Crystal; Theory; Distance between the newly bonded Si and I atoms in the first product [Å]; Mayer bond order of the new Si-I bond in the first product; Hirshfeld stockholder charge on the first product's silicon atom [e]; H-C distance (new bond, second product) [Å]; H–C Mayer bond order in the second product (new bond)
the gas-phase protolysis SiI2(CH3)2 + HI → SiI3CH3 + CH4; ωB97X-D3(BJ); 2.41; 1.19; 0.23; 1.10; 1.00